When Fe substituting for Hg in Cu2HgSiS4 (Pmn21) (1 in 4) is calculated with r²SCAN+rVV10, the net spin magnetization integrated over the cell is 4 μB and the maximum local spin moment is 3.326 μB.

We ran Hartree-Fock on palladium-site gold in La<sub>2</sub>Pd<sub>2</sub>O<sub>5</sub> (#84) (substituted fraction x = 1/8) (remark: doubtful: the cell isn't fully relaxed) and found that its net spin magnetization integrated over the cell is 1 μB and its maximum local spin moment is 0.687 μB.

We ran r2SCAN on cobalt-site ruthenium in CoPt<sub>6</sub>In (#47) (substituted fraction x = 1/4) (remark: doubtful) and found that its net spin magnetization integrated over the cell is 0.662 μB.

When iron-site manganese (site 2 of 2) in LiFeO<sub>3</sub> (#1) (substituted fraction x = 1/6) is calculated with r2SCAN (remark: not the ground state), the net spin magnetization integrated over the cell is 17 μB and the maximum local spin moment is 2.360 μB.

We ran PBEsol on cadmium-site phosphorus in cinnabar-type cadmium telluride (substituted fraction x = 1/12) (remark: doubtful) and found that its net spin magnetization integrated over the cell is 0.333 μB and its maximum local spin moment is 0.106 μB.

We ran LDA on a neutral indium monovacancy (next to 3 As and 1 S) in In<sub>5</sub>As<sub>3</sub>S<sub>3</sub> (#6) (33-atom supercell) (remark: doubtful: the moment doesn't fit the electron count, so bands are partly filled on this k-mesh) and found that its net spin magnetization integrated over the cell is 0.556 μB and its maximum local spin moment is 0.131 μB.

We ran LAK on a neutral Nb vacancy (site 2 of 2) in YLuNb2O8 (P2) (24-atom cell) and found that its net spin magnetization integrated over the cell is 5 μB and its maximum local spin moment is 0.981 μB.

We ran r²SCAN+rVV10 on Pb substituting for In (6-fold site) in hexagonal ZnIn2S4 (P-3m1) (1 in 12) (remark: doubtful) and found that its net spin magnetization integrated over the cell is 1 μB.

We ran r²SCAN+D3(BJ) on a neutral tin monovacancy (4-fold site) in Sn<sub>2</sub>Ge<sub>3</sub>SiN<sub>8</sub> (#160) (28-atom supercell) and found that its net spin magnetization integrated over the cell is 4 μB and its maximum local spin moment is 0.688 μB.

When zinc-site silver in Mg<sub>4</sub>Zn<sub>3</sub>O<sub>7</sub> (#146) (substituted fraction x = 1/6) is calculated with LDA, the net spin magnetization integrated over the cell is 1 μB and the maximum local spin moment is 0.393 μB.

We ran LAK on a neutral molybdenum interstitial in Y<sub>2</sub>SiMoO<sub>8</sub> (#5) (24-atom supercell) (remark: doubtful: the moment doesn't fit the electron count, so bands are partly filled on this k-mesh) and found that its net spin magnetization integrated over the cell is 0.870 μB and its maximum local spin moment is 1.031 μB.

We ran r²SCAN+D3(BJ)-ATM on a neutral aluminum interstitial in LiAlSi<sub>2</sub>O<sub>6</sub> (#21) (40-atom supercell) and found that its net spin magnetization integrated over the cell is 1 μB and its maximum local spin moment is 0.057 μB.

We ran LDA on a neutral magnesium-on-gallium antisite in MgYGaS<sub>4</sub> (#74) (28-atom supercell) (remark: doubtful) and found that its net spin magnetization integrated over the cell is 0.000 μB and its maximum local spin moment is 0.000 μB.

When a neutral Se vacancy in Mo3VS6Se2 (P-6m2) (36-atom cell) is calculated with r2SCAN, the net spin magnetization integrated over the cell is 5 μB and the maximum local spin moment is 1.704 μB.

When a neutral H vacancy in Cu2PtC6N8H6 (P-3m1) (69-atom cell) is calculated with LDA, the net spin magnetization integrated over the cell is 1 μB and the maximum local spin moment is 0.384 μB.

We ran HSE06 on niobium-site yttrium in Sr<sub>2</sub>AlNbO<sub>6</sub> (strontium aluminum niobate) (#225) (substituted fraction x = 1/4) (remark: doubtful) and found that its net spin magnetization integrated over the cell is 0.500 μB and its maximum local spin moment is 0.067 μB.